Simulation summary

## [CrO2F2(OH)]- in aqueous media, trigonal-bipyramidal geometry, singlet state
ωB97M-V/SMD//B3LYP-D4 with no outer waters results
q_IAO(Cr): 1.56 e
mean IAO ligand charge ⟨q(F)⟩: -0.60 e
net IAO charge on coordinated hydroxide: -0.45 e
average net charge per oxo ligand from IAO population analysis: -0.45 e
charge of the most positive hydrogen atom in the intrinsic atomic orbital basis: 0.395 e

## rearranged form of bare β-Ga2O3(010), after adsorbing 5.1 HF per nm², reaction HF(g) → HF(surface, split or whole), 1.37 nm² cell
r2SCAN+rVV10 results
remark: not checked against measurements; a rebuilt layer, which a real surface needn't reach
mean reaction energy between zero coverage and this coverage: -2.11 eV
average reaction energy from 2.9 per nm² to this coverage: -1.86 eV

## polar orthorhombic ZrO2 (space group Pca2_1) with 3.12% of the cations replaced by Ta and 1.56% of the anions replaced by N, fully relaxed, single Zr31TaO63N SQS
HSE06 results
remark: not checked against measurements
bulk modulus (Voigt–Reuss–Hill average): 208 GPa
Hill average of the shear modulus, μ_H: 109 GPa

## c-indium sesquioxide, S_{O} defect, charge +1, spin 1/2, about C1 symmetry, nucleus: S with 4 In at 2.36 to 2.81 Å and 1 O at 2.38 Å, part of the defect and with the most spin
PBEsol on HSE06 geometries results
remark: this charge is never the stable one; the isotropic part lacks core polarization
A_iso(³³S): 58.4 MHz
anisotropic ³³S hyperfine parameter b (A∥ = a + 2b): 40.1 MHz

## β-Si3N4(0001) with 6.0 NH2 and 6.0 NH per nm², etch step (*N)2(*NH)Si(SH) + H2O(g) → (*N)2Si(OH)(SH)···*NH2 (H2O adding across the Si-N back bond (to *NH)), 1.50 nm² cell
HSE06-D3(BJ)//r2SCAN+rVV10 results
remark: not checked against measurements
ΔE_ads prior to reaction (< 0 when bound): -0.40 eV
product energy relative to the separated reactants: 0.80 eV

## gas-phase dissociative ionization e⁻ + GeMe3(NMe2) → GeMe2(NMe2) + CH3⁺ + 2 e⁻
B2GP-PLYP-D3(BJ)//ωB97X-D3(BJ) results
remark: not checked against measurements
thermodynamic threshold energy at 0 K: 13.01 eV

## clean TiSi2(001) with the C54 structure, reaction Hf(NMe2)4 → Hf(NMe2)3* + NMe2* (Hf(NMe2)4 = tetrakis(dimethylamido)hafnium) at a full inhibitor layer of pyridine (bound by pyridine → C5H4N* + H*; 3.8 per nm²), cell footprint 1.57 nm², gas pressure set to 10 Pa
transition-state theory on rev-vdW-DF2//r2SCAN+rVV10 results
remark: not checked against measurements; an unconfirmed saddle; the inhibitors move aside, over an unknown barrier; the slab has a lower form; with estimated vibrations
log10 of the rate constant from the adsorbed state in s⁻¹ at 250 °C: -18.2

## gas-phase ion-pair formation e⁻ + Mo(CO)2(PMe3) → Mo(CO)2⁻ + PMe3⁺ + e⁻
r2SCAN-D4//ωB97X-D3(BJ) results
remark: not checked against measurements
thermodynamic threshold energy at 0 K: 8.63 eV

## gas-phase dissociative electron attachment e⁻ + TeMe(vinyl) → TeMe⁻ + C2H3
PBE0-D3(BJ)//ωB97X-D3(BJ) results
remark: not checked against measurements
thermodynamic threshold energy at 0 K: 1.01 eV

## Mo(NtBu)2(NMe2)2 adsorbed on TiN(111), with a full layer of O in the places of the next N, coverage 0.68 per nm², intact
r2SCAN+rVV10 results
remark: not checked against measurements; an idealized termination; a bond of the surface opens
E_ads (negative for stable adsorption): -1.98 eV

## S-covered Cu(111) at a coverage of 9.1 S atoms/nm², starting from the clean surface, reaction S(g) → S(surface), surface area of 0.66 nm² per cell
RPBE//r2SCAN+rVV10 results
remark: r2SCAN+rVV10 missed its lab check; a rebuilt layer, which a real surface needn't reach
mean reaction energy between zero coverage and this coverage: -3.52 eV

## polar orthorhombic (Pca21) ZrO2 with Er on 18.8% of the cation sites and compensating vacancies on 4.69% of the O sites, fully relaxed, single Zr26Er6O61 SQS
HSE06 results
remark: the polar phase is strongly distorted; a more distorted form of the stress-free polar phase is lower; linear only in small fields
mean static relative permittivity at constant strain: 27.4
low-frequency dielectric constant along [100], the long axis, at constant strain: 22.2
static dielectric constant along b at fixed strain: 26.1
static relative permittivity ε_r along the polar c-axis at constant strain: 33.9

## luzonite Ga3AlAs4 in P-43m, Zn on Al's site, an ordered alloy
HSE06 results
remark: not checked against measurements
highest stable charge state: 0.00 e
minimum stable charge state: -1 e

## C2H2* → 2 CH* on B-precovered Rh(111) (23.8 B/nm²), in-plane cell area 1.01 nm²
RPBE//rev-vdW-DF2 results
remark: the layer has a lower arrangement that the search missed; the surface itself rearranges; counts from the reactant's rearranged layer; the top may be too high, as its layer is in a higher form than the reactant's
apparent activation energy relative to the gas-phase reactant: -1.54 eV

## the Σ17 (410)[001] symmetric tilt grain boundary in bcc Mo
LAK + Landauer transport results
remark: the same calculation in r2SCAN missed its lab check
areal resistance: 0.869 fΩ m²
mean electron reflectance: 50.8 %
Landauer G/A: 0.5848 ×10¹⁵ S/m²

## gas-phase silylation reaction MoO2Cl2 + SiH2Cl2 → MoO2(SiHCl2)Cl + HCl
ωB97X-D3(BJ) results
reacting Mo-Cl bond length in reactant 1: 2.24 Å
MBO of the reacting Mo–Cl bond in reactant 1: 1.00
Hirshfeld partial charge on the Mo atom of the first reactant: 0.89 e
bond distance d(H–Si) (reactant 2, reacting bond): 1.47 Å
Mayer bond index for the H-Si bond that reacts in the second reactant: 0.94